First-principles data

At the optB88-vdW//r2SCAN+rVV10 level, tricarbonyl(trimethylenemethane)ruthenium adsorbed on a full inhibitor layer of (dimethylamino)trimethylsilane (bound by SiMe3(NMe2) + H* → SiC3H9* + C2H7N; 3.1 per nm²), less one molecule per cell, on hydroxyl-covered (-111) face of monoclinic-phase HfO2 with 2.3 singly coordinated and 2.3 bridging OH species per nm² (1.31 nm² cell) (remark: not checked against measurements; the reference layer relaxed to a lower form) shows an E_ads of the molecule (negative = bound) of -0.67 eV.